Calculated properties

formula	symmetry	case	method	remark	result
hexagonal Laves phase TiFe2	-	-	r2SCAN+DMFT at 600 K with a fixed double counting, paramagnetic, with an assumed rate for phonons	-	ρ(T = 600 K) calculated within DMFT 99 μΩ·cm
Fe8Ga2Ge	C2/m	-	r2SCAN+DMFT at 600 K with a fixed double counting, paramagnetic, with an assumed rate for phonons	-	ρ(T = 600 K) calculated within DMFT 147 μΩ·cm; thermopower S (DMFT, PM phase, 600 K) -4 μV/K
FeCo3Ge	R-3m	double counting: fixed, bands: r2scan, kelvin: 600	r2SCAN+DMFT at 600 K with a fixed double counting, paramagnetic, with an assumed rate for phonons	-	ρ(T = 600 K) calculated within DMFT 145 μΩ·cm; DMFT Seebeck coefficient at 600 K -22 μV/K
Co6Si2B	P-62m	-	r2SCAN+DMFT at 600 K with a fixed double counting, paramagnetic, with an assumed rate for phonons	with mostly assumed scattering	ρ(T = 600 K) calculated within DMFT 70 μΩ·cm
tetragonal Heusler Rh2FeSn	-	-	r2SCAN+DMFT at 600 K with a fixed double counting, paramagnetic, with an assumed rate for phonons	-	ρ(T = 600 K) calculated within DMFT 121 μΩ·cm; thermopower S (DMFT, PM phase, 600 K) 2 μV/K
Mn2VGa	Fm-3m	-	r2SCAN+DMFT at 600 K with a fixed double counting, paramagnetic, with an assumed rate for phonons	-	ρ(T = 600 K) calculated within DMFT 174 μΩ·cm
FeB-type manganese monoboride	-	-	r2SCAN+DMFT at 600 K with a fixed double counting, paramagnetic, with an assumed rate for phonons	-	ρ(T = 600 K) calculated within DMFT 89 μΩ·cm
Mn14FeGa	Cmmm	-	r2SCAN+DMFT at 600 K with a fixed double counting, paramagnetic, with an assumed rate for phonons	-	ρ(T = 600 K) calculated within DMFT 131 μΩ·cm; DMFT Seebeck coefficient at 600 K -4.3 μV/K
MnNi5	Cmmm	-	r2SCAN+DMFT at 600 K with a fixed double counting, paramagnetic, with an assumed rate for phonons	-	ρ(T = 600 K) calculated within DMFT 48 μΩ·cm; DMFT Seebeck coefficient at 600 K 3.5 μV/K
Nd3Co13B2	P6/mmm	-	r2SCAN+DMFT at 600 K with a fixed double counting, paramagnetic, with an assumed rate for phonons	-	ρ(T = 600 K) calculated within DMFT 86 μΩ·cm
Tb2Fe3Al	R-3m	-	r2SCAN+DMFT at 600 K with a fixed double counting, paramagnetic, with an assumed rate for phonons	-	ρ(T = 600 K) calculated within DMFT 113 μΩ·cm
Mn4Co3	R-3	-	r2SCAN+DMFT at 600 K with a fixed double counting, paramagnetic, with an assumed rate for phonons	-	ρ(T = 600 K) calculated within DMFT 106.1 μΩ·cm; thermopower S (DMFT, PM phase, 600 K) 12 μV/K